DFT results

KScGe2O6 (C2/c) / DFT (r2SCAN) / average Bader charge of K 0.85 e / average Bader charge of Sc 2.15 e / average Bader charge of Ge 2.49 e / average Bader charge of O -1.33 e
Ta5Rh (Cmmm) / DFT (r2SCAN) / average Bader charge of Ta 0.28 e / average Bader charge of Rh -1.42 e
Sr4Fe4O11 (Pnnm) / r2SCAN+U / average Bader charge of Sr 1.62 e / average Bader charge of Fe 1.87 e / average Bader charge of O -1.27 e
CaZn4Ge2 (P2/m) / DFT (r2SCAN) / average Bader charge of Ca 1.40 e / average Bader charge of Zn 0.07 e / average Bader charge of Ge -0.85 e
CuAlP2Se6 (R3) / r2SCAN+rVV10 / average Bader charge of Cu 0.43 e / average Bader charge of Al 2.18 e / average Bader charge of P 0.39 e / average Bader charge of Se -0.56 e
GeSF2 (Pnna) / r2SCAN+rVV10 / average Bader charge of Ge 2.06 e / average Bader charge of S -0.67 e / average Bader charge of F -0.70 e
Sc2Ni3PtGa2 (P3m1) / DFT (r2SCAN) / average Bader charge of Sc 1.62 e / average Bader charge of Ni -0.68 e / average Bader charge of Pt -1.51 e / average Bader charge of Ga 0.15 e
RaCe2VO5 (Immm) / r2SCAN+U / average Bader charge of Ra 1.54 e / average Bader charge of Ce 2.01 e / average Bader charge of V 1.54 e / average Bader charge of O -1.42 e
AgSn4Te5 (I4/mmm) / r2SCAN+rVV10 / average Bader charge of Ag 0.25 e / average Bader charge of Sn 0.69 e / average Bader charge of Te -0.60 e
V5B2Sb (I4/mcm) / DFT (r2SCAN) / average Bader charge of V 0.87 e / average Bader charge of B -1.43 e / average Bader charge of Sb -1.49 e
Ni12Ga3Ge (P4/mmm) / DFT (r2SCAN) / average Bader charge of Ni -0.13 e / average Bader charge of Ga 0.46 e / average Bader charge of Ge 0.22 e
WCrIr6 (P-6m2) / DFT (r2SCAN) / average Bader charge of W 1.34 e / average Bader charge of Cr 1.14 e / average Bader charge of Ir -0.41 e
Pd8SnSb2 (Cm) / DFT (r2SCAN) / average Bader charge of Pd -0.25 e / average Bader charge of Sn 0.80 e / average Bader charge of Sb 0.61 e
ScGa2Sn (P4/mmm) / DFT (r2SCAN) / average Bader charge of Sc 1.44 e / average Bader charge of Ga -0.46 e / average Bader charge of Sn -0.51 e
Sc3Pd4Al (I4/mmm) / DFT (r2SCAN) / average Bader charge of Sc 1.62 e / average Bader charge of Pd -1.51 e / average Bader charge of Al 1.19 e
BP (R-3m) / DFT (r2SCAN) / average Bader charge of B 0.67 e / average Bader charge of P -0.67 e